Calculated properties

- BaSr₈As₆ in R3̄, no. 148, neutral Asᵢ center, cell size N_atoms = 30: DD-PBE0 calculated largest eigenvalue gap in the neighborhood of the Fermi level 0.793 eV, calculated energy separation between the highest filled and lowest empty states 0.000 eV
- BePbZn₆S₈ in Cm, no. 8: PBE0 calculated largest eigenvalue gap in the neighborhood of the Fermi level 2.221 eV, calculated energy separation between the highest filled and lowest empty states 2.221 eV
- LaBSiO5 in P31: AM05 calculated largest eigenvalue gap in the neighborhood of the Fermi level 4.394 eV, calculated energy separation between the highest filled and lowest empty states 4.394 eV
- alpha-Y₂Si₂O₇: DFT-LDA calculated largest eigenvalue gap in the neighborhood of the Fermi level 4.673 eV, calculated energy separation between the highest filled and lowest empty states 4.673 eV